Q: What does PBE0-D3(BJ) give for the gas-phase reaction FeCpMe(CO)2 → FeCpMe(CO) + CO?
A: The Fe-C distance to the leaving ligand in the reactant is 1.739 Å, the total Wiberg-Mayer bond order to the leaving ligand is 0.96, the relaxed force constant of the bond that breaks is 341 N/m, the Bader charge on the leaving ligand in the reactant is -0.17 e and the electronic dissociation energy to unrelaxed fragments is 185 kJ/mol.

Task: estimate the PBE0-D3(BJ) result for the gas-phase reaction Fe(C2Me2)(CO)4 → Fe(CO)4 + butyne (C2Me2: 2-butyne, butyne: 2-butyne).
Answer: Fe-C distance to the leaving ligand in the reactant 2.084 Å, total Wiberg-Mayer bond order to the leaving ligand 0.71, Bader charge on the leaving ligand in the reactant -0.10 e and electronic dissociation energy to unrelaxed fragments 212 kJ/mol